r2SCAN gives a Zn atom (bonded to 5 O; to 4 O without the defect; 2.57 Å from the defect) at an O vacancy holding two H (charge +2; as one H on metal and a hydroxyl; the missing O was bonded to 2 In and 2 Zn; nearest metals Zn at 1.9 Å, Zn at 1.9 Å, In at 2.6 Å, In at 2.9 Å and Zn at 3.3 Å) in amorphous indium-zinc oxide (1:5 In:Zn) (remark: such values missed their lab check; a learned potential made the glass) a ⁶⁷Zn NQCC (C_Q) of 17.3 MHz and an electric field gradient asymmetry parameter of 0.30. HSE06 on r²SCAN geometries predicts that a Zn atom (bonded to 4 O at 1.93 to 1.99 Å) (the higher in coupling of 2 such) in amorphous Ga-Zn oxide (Ga:Zn = 1:5) (defect-free, quenched sample 4) (remark: such values missed their lab check; a learned potential made the glass) has a ⁶⁷Zn NQCC (C_Q) of 22.3 MHz. r2SCAN gives a Zn atom (bonded to 4 O at 1.91 to 2.01 Å) in amorphous Ga-Zn oxide (Ga:Zn = 1:1) (defect-free, quenched sample 3) (remark: such values missed their lab check; a learned potential made the glass) a ⁶⁷Zn NQCC (C_Q) of -12.8 MHz and an electric field gradient asymmetry parameter of 0.35. LAK on r²SCAN geometries gives a Zn atom (bonded to 3 O and 2 H; to 4 O without the defect; 1.66 Å from the defect) at an O vacancy holding two H (charge 0; as two H on metals; the missing O was bonded to 2 Ga and 1 Zn; nearest metals Zn at 1.7 Å, Ga at 1.9 Å, Ga at 2.1 Å, Ga at 3.1 Å and Zn at 3.3 Å) in a-InGaZnO (In:Ga:Zn = 1:2:1) (remark: such values missed their lab check; a learned potential made the glass) a ⁶⁷Zn NQCC (C_Q) of 14.2 MHz. r2SCAN predicts that a Zn atom (bonded to 4 O; 2.24 Å from the defect) at an O vacancy holding one H (charge -1; as H on metal; the missing O was bonded to 2 In and 2 Zn; nearest metals Zn at 1.7 Å, In at 1.9 Å, Zn at 2.2 Å, In at 2.4 Å and Zn at 3.3 Å) in a-InGaZnO (In:Ga:Zn = 3:1:1) (remark: such values missed their lab check; a learned potential made the glass; it may ionize in a larger cell; metals trap two of the electrons, and in HSE06 such forms are almost never as stable as charge +1) has a ⁶⁷Zn NQCC (C_Q) of 27.6 MHz and an electric field gradient asymmetry parameter of 0.64. r2SCAN gives a Zn atom (neighbours O at 1.89, 1.92, 2.01 and 2.04 Å; nearest metal Zn at 3.01 Å; 2.33 Å from the defect) at interstitial H (charge +1; as a hydroxyl; nearest metals Zn at 2.3 Å, Zn at 2.4 Å, Ga at 2.5 Å, Zn at 2.5 Å and Zn at 2.5 Å) in amorphous gallium-zinc oxide (1:2 Ga:Zn) (remark: such values missed their lab check; a learned potential made the glass) a ⁶⁷Zn NQCC (C_Q) of -20.4 MHz and an electric field gradient asymmetry parameter of 0.55. r2SCAN predicts that a Zn atom (bonded to 4 O at 1.93 to 2.00 Å) in amorphous gallium-zinc oxide (2:1 Ga:Zn) (pristine structure from quench run 5) (remark: such values missed their lab check; a learned potential made the glass; the sign means little, as η is near 1) has a ⁶⁷Zn NQCC (C_Q) of -8.2 MHz and an electric field gradient asymmetry parameter of 0.90. HSE06 on r²SCAN geometries gives a Zn atom (bonded to 5 O at 1.95 to 2.18 Å) in amorphous indium-zinc oxide (1:2 In:Zn) (pristine structure from quench run 4) (remark: such values missed their lab check; a learned potential made the glass) a ⁶⁷Zn NQCC (C_Q) of 17.6 MHz. r2SCAN predicts that a Zn atom (bonded to 4 O; 3.92 Å from the defect) at an O vacancy with one H 2.1 Å away (charge -1; as H on metal; the missing O was bonded to 2 In and 2 Zn; the metals nearest to the vacant site are Zn at 1.7 Å, In at 2.0 Å, Zn at 2.3 Å, In at 2.6 Å and Zn at 2.6 Å) in amorphous In-Zn oxide (In:Zn = 1:3) (remark: such values missed their lab check; a learned potential made the glass; it may ionize in a larger cell; metals trap two of the electrons, and in HSE06 such forms are almost never as stable as charge +1) has a ⁶⁷Zn NQCC (C_Q) of -28.3 MHz and an electric field gradient asymmetry parameter of 0.53. HSE06 on r²SCAN geometries gives a Zn atom (with a share of the trapped electrons; neighbours O at 2.03, 2.14, 2.21 and 2.49 Å; nearest metal Zn at 2.58 Å; 1.62 Å from the defect) at an O vacancy (charge 0; the missing O was bonded to 3 Zn; nearest metals Zn at 1.6 Å, Zn at 1.7 Å, Zn at 2.1 Å, Zn at 3.0 Å and Zn at 3.0 Å) in amorphous In-Ga-Zn oxide (In:Ga:Zn = 1:1:4) (remark: such values missed their lab check; a learned potential made the glass) a ⁶⁷Zn NQCC (C_Q) of 17.1 MHz and an electric field gradient asymmetry parameter of 0.66. LAK on r²SCAN geometries gives a Zn atom (bonded to 4 O; 2.95 Å from the defect) at an O vacancy with one H 2.4 Å away (charge -1; as H on metal; the missing O was bonded to 1 In, 1 Ga and 2 Zn; the metals nearest to the vacant site are Zn at 1.5 Å, Zn at 1.6 Å, In at 2.0 Å, Ga at 3.0 Å and Ga at 3.6 Å) in a-InGaZnO (In:Ga:Zn = 1:1:2) (remark: such values missed their lab check; a learned potential made the glass; it may ionize in a larger cell; metals trap two of the electrons, and in HSE06 such forms are almost never as stable as charge +1; includes a lasting rearrangement of the glass) a ⁶⁷Zn NQCC (C_Q) of 22.8 MHz. HSE06 on r²SCAN geometries predicts that a Zn atom (neighbours O at 1.97, 2.02 and 2.10 Å; H at 1.68 Å; nearest metal Ga at 3.01 Å; 1.68 Å from the defect) at interstitial H (charge -1; as H on metal; nearest metals Zn at 1.7 Å, Ga at 1.9 Å, Ga at 2.8 Å, In at 2.8 Å and Zn at 2.9 Å) in a-InGaZnO (In:Ga:Zn = 1:3:6) (remark: such values missed their lab check; a learned potential made the glass; usually not the lowest form at this charge) has a ⁶⁷Zn NQCC (C_Q) of 21.2 MHz and an electric field gradient asymmetry parameter of 0.80.